GaAl3N3Sb, sheet; TM (remark: doubtful); vacuum work function 4.5 eV
FeCoPt2(010) slab (Cm), 6.7 Å film; HSE06; vacuum work function 4.3 eV